{"formula": "CsMnHO", "sg": "Ima2", "xc": "DFT-r2SCAN", "volume [Å³ per atom]": 18.9}
{"formula": "YMn2Al3", "sg": "Cmmm, orthorhombic", "xc": "DFT-r2SCAN", "magnetic moment [μB per atom]": 0.00}
{"formula": "K3Ag2AuBi2", "sg": "C2/m, monoclinic", "xc": "r²SCAN+rVV10", "magnetic moment [μB per atom]": 0.00}
{"formula": "KCaF3", "sg": "R3c, rhombohedral", "xc": "DD-r²SCANH", "computed band gap [eV]": 12.64, "expt.": "KCaF3 (Pnma): band gap 10.86 eV"}
{"formula": "ZnWMoO4", "sg": "Ima2, orthorhombic", "xc": "r²SCAN+U", "formation energy [eV per atom]": -1.75}
{"formula": "BaYCuSe3", "sg": "Cmcm", "xc": "DFT-r2SCAN", "formation energy [eV per atom]": -1.85}
{"formula": "PTeO3F3", "sg": "Cc, monoclinic", "xc": "DFT-r2SCAN", "formation energy [eV per atom]": -2.14}
{"formula": "K2NaBi", "sg": "P63/mmc, hexagonal", "xc": "r²SCAN+rVV10", "density [g/cm³]": 3.33, "cohesive energy [eV/atom]": 1.91}
{"formula": "TlInF4", "sg": "Cmcm, orthorhombic", "xc": "DD-r²SCANH with spin-orbit coupling", "computed band gap [eV]": 6.66}
{"formula": "CsTbS2", "sg": "R-3m", "xc": "DFT-r2SCAN", "formation energy [eV per atom]": -2.15}
{"formula": "Ni2SeBr2", "sg": "P-3m1", "case": "double counting: following, kelvin: 600", "xc": "PBEsol+DMFT at 600 K", "magnetic ions' share of the states at the poorer edge of that gap [%]": 50}
{"formula": "Rb2Sb3", "sg": "Fmmm, orthorhombic", "xc": "r²SCAN+rVV10", "volume [Å³ per atom]": 41.5}
{"formula": "PdAuSb4", "sg": "Amm2, orthorhombic", "xc": "DFT-r2SCAN", "volume [Å³ per atom]": 25.3}
{"formula": "La4CoO8", "sg": "Cmmm, orthorhombic", "xc": "r²SCAN+U", "computed least direct gap [eV]": 1.27}
{"formula": "CeFe4B4", "sg": "P42/n, tetragonal", "xc": "DFT-r2SCAN", "largest atomic moment [μB]": 1.50, "magnetisation [T]": 0.00, "size of the spin polarisation at Fermi level [%]": 0.0, "lead of parallel spins over the best other order [meV per magnetic atom]": -30}
{"formula": "USbN", "sg": "I4/mmm, tetragonal", "xc": "r²SCAN+rVV10", "volume [Å³ per atom]": 21.2}